| crystal | symmetry | case | method | result |
|---|---|---|---|---|
| cubic CdPo | F-43m | - | r²SCAN+rVV10 | Cd 4d contribution to N(EF) in states per eV per Cd atom 0.00; Po 6p contribution to N(EF) in states per eV per Po atom 0.005 |
| monoclinic RuK2Cl6 | C2/m | - | r²SCAN+rVV10 shifted to the HSE06 gap | long-wavelength refractive index 1.98; optical permittivity ε_opt 3.90; refractive index n (λ = 589 nm) 2.09; zero-frequency electronic birefringence Δn(0) 0.103; birefringence Δn at 589 nm 0.169; E_onset (direct absorption, α = 1/μm) 2.95 eV |
| tetragonal Bi3Pd4MgSr2 | P-4m2 | - | r²SCAN+rVV10 | density of states at the Fermi energy 0.44 per eV per atom |
| hexagonal Al3NiTi2 | P63/mmc | - | r2SCAN meta-GGA | closest Ni–Al contact distance 2.46 Å; closest Ti–Al contact distance 2.88 Å |
| YNi2In | Pmma | - | r2SCAN meta-GGA | calculated bandgap energy 0.0 eV |
| monoclinic KEuN3H6 | P21/c | Eu-151 Mossbauer data | r2SCAN meta-GGA | Eu IS vs. EuF3 -10.3 mm/s; Eu Mössbauer quadrupole coupling constant e²qQ -16.90 mm/s; electric field gradient (EFG) Vzz at europium nuclei -13.5 ×10²¹ V/m²; ηQ(Eu) 0.76 |
| SnSbTeSe2 | P21/m | - | r²SCAN+rVV10 | number of electrons in occupied 5s states per Te atom 1.9; occupied Te 5s band centre relative to EF -11.14 eV; number of electrons in occupied 5p states per Te atom 4.3; occupied Te 5p band centre relative to EF -2.60 eV; number of electrons in occupied 4p states per Se atom 4.4; occupied Se 4p band centre relative to EF -3.00 eV |
| monoclinic ZnPt3Mn | C2/c | - | r2SCAN meta-GGA | average net Bader charge per Mn atom 1.04 e; average net Bader charge per Pt atom -0.56 e; average net Bader charge per Zn atom 0.64 e |